We ran PBE0-D3(BJ) on the gas-phase reaction PH2(NEtMe) → PH2 + NEtMe and found that its r(P-N), leaving ligand, reactant geometry is 1.697 Å, its total WMBO to the leaving ligand is 0.96, its relaxed bond stiffness (inverse compliance) of the bond being cleaved is 374 N/m, its q$_{Bader}$(LG), reactant (LG = leaving group) is -0.68 e and its bond snapping energy (electronic, unrelaxed fragments) is 292 kJ/mol.
We ran PBE0-D3(BJ) on the gas-phase reaction P(NEtMe)3 → P(NEtMe)2 + NEtMe and found that its r(P-N), leaving ligand, reactant geometry is 1.736 Å, its total WMBO to the leaving ligand is 0.83, its relaxed bond stiffness (inverse compliance) of the bond being cleaved is 332 N/m, its q$_{Bader}$(LG), reactant (LG = leaving group) is -0.68 e and its bond snapping energy (electronic, unrelaxed fragments) is 323 kJ/mol.